Calculated properties

PET-OMat-S (machine-learned potential) predicts that BaLaCu2As2 (space group P-3m1) has a lowest zone-center optical phonon frequency (negative if imaginary) of 72.00 cm^-1. SG4 predicts that hexagonal AlB$_{2}$ (space group P6/mmm) (+2.4% uniaxial strain along [11-20]) has a lowest zone-center optical phonon frequency (negative if imaginary) of 280.2 cm^-1. HSE03 gives orthorhombic AgSn$_{2}$Te$_{3}$ (space group Immm) a lowest zone-center optical phonon frequency (negative if imaginary) of 37.89 cm^-1. SevenNet-l3i5 (machine-learned potential) gives monoclinic In$_{2}$GeBr$_{2}$I$_{2}$ (space group C2/m) a lowest zone-center optical phonon frequency (negative if imaginary) of -82.38 cm^-1. r2SCAN predicts that cubic Laves phase NbCr$_{2}$ (+0.8% uniaxial strain along [001]) has a lowest zone-center optical phonon frequency (negative if imaginary) of 194.2 cm^-1. PBEsol gives monoclinic K3RbN4F2 (space group No. 8) a lowest zone-center optical phonon frequency (negative if imaginary) of 73.26 cm^-1. PBEsol predicts that tetragonal Sr$_{2}$IrCoSi$_{2}$ (space group P$\bar{4}$m2) has a lowest zone-center optical phonon frequency (negative if imaginary) of 97.21 cm^-1. HSE06 predicts that cubic KBaTi$_{2}$O$_{6}$ (space group Fm$\bar{3}$m) has a lowest zone-center optical phonon frequency (negative if imaginary) of -400.4 cm^-1. rigid-ion Morse (force field) predicts that Sr3Sc4O9 (space group R-3) has a lowest zone-center optical phonon frequency (negative if imaginary) of -128.6 cm^-1. PBEsol predicts that VCo3Ga2 (space group P4/mmm) has a lowest zone-center optical phonon frequency (negative if imaginary) of 116.1 cm^-1. PBEsol gives trigonal In$_{4}$As$_{3}$Sb (space group P3m1) (remark: metallic, and in good metals electrons carry most of the heat; the lattice part leaves out scattering by electrons, so may be too high) a lowest zone-center optical phonon frequency (negative if imaginary) of 28.54 cm^-1, an average lattice thermal conductivity at 300 K of 9.488 W/m·K, a lattice thermal conductivity perpendicular to the c axis at 300 K of 10.07 W/m·K and an isotopically pure lattice thermal conductivity κ$_{pure}$ at 300 K, averaged over x, y and z of 9.508 W/m·K. PBEsol gives hexagonal WRu$_{3}$ (space group P6$_{3}$/mmc) (on the lattice of TaRu3) a lowest zone-center optical phonon frequency (negative if imaginary) of 93.27 cm^-1. MACE-MPA-0 (machine-learned potential) gives trigonal Hf$_{3}$TiP$_{4}$ (space group P3m1) (at 7.5 GPa) a lowest zone-center optical phonon frequency (negative if imaginary) of 83.56 cm^-1. r2SCAN predicts that orthorhombic HfPd$_{5}$ (space group Cmmm) has a lowest zone-center optical phonon frequency (negative if imaginary) of 109.0 cm^-1. PET-OMAD-S (machine-learned potential) gives rhombohedral Na$_{2}$Li$_{2}$CaP$_{2}$ (space group R$\bar{3}$m) (on the lattice of Na2Li2SrP2) a lowest zone-center optical phonon frequency (negative if imaginary) of 105.9 cm^-1. r2SCAN gives rhombohedral MgZn$_{2}$Al$_{2}$O$_{6}$ (space group R3m) a lowest zone-center optical phonon frequency (negative if imaginary) of 72.67 cm^-1, an average high-frequency dielectric constant of 3.340, a mean long-wavelength refractive index of 1.827 and an optical birefringence (extraordinary minus ordinary) of 0.009.